Calculated properties

1. Mg6TiO8 (Fm-3m): r²SCAN+rVV10 shear modulus μ 112 GPa, Young modulus 268 GPa
2. Co15Mn2Th2 (R-3m): r²SCAN+DMFT at 600 K with a fixed double counting, paramagnetic PM-state E_gap (DMFT) 0.0 eV, largest equal-time local moment along one axis in DMFT 3.30 μ_B, long-time local moment from DMFT 2.96 μ_B
3. As2CaZn2 (P-3m1): r²SCAN+rVV10 bulk elastic modulus 68 GPa
4. (210) GaMg surface (I41/a): PBEsol vacuum work function 3.81 eV